Computed values

HSE06+D3 gives C16H4Cl4N4 (P-1) (at 1 GPa) a longest Cl bond length in the first coordination shell of 1.702 angstrom and a volumetric strain of -7.489 %.